Calculated properties

Compound; Space group; Method; States at the Fermi level [per eV per atom]
Co₈RuS₈; Fm-3m, no. 225; r²SCAN; 0.33
LaYCoCu; Amm2, no. 38; r²SCAN; 0.61
Mg₈Rh₂Ag; Cmmm, no. 65; r²SCAN; 0.45
La₂Zn₂Al; Cmmm, no. 65; r²SCAN; 0.94
Sr₂Mn₁₂P₇; P-6, no. 174; r²SCAN; 0.52
TaNb2Ru5; Pbam; r²SCAN; 0.36
Cs5PtSb2; R-3m; r²SCAN+rVV10; 0.56
V₃FeRu₂; Cmmm, no. 65; r²SCAN; 0.77
LaZr₂Co₉; R-3m, no. 166; r²SCAN; 0.94
CoAl₂Si₂; C2/m, no. 12; r²SCAN; 0.26
TaN; P-62m; r²SCAN; 0.082
Mg₃Pd₂Ga₄; C2/m, no. 12; r²SCAN; 0.24
HfPd₉Ag₂; P4/mmm, no. 123; r²SCAN; 0.73
YFeIn₄; Cmcm, no. 63; r²SCAN; 0.49
NaCuCrTe₃; P2₁/m, no. 11; r²SCAN+rVV10; 0.28
Y₅MgAl₃; P6₃/mcm, no. 193; r²SCAN; 0.80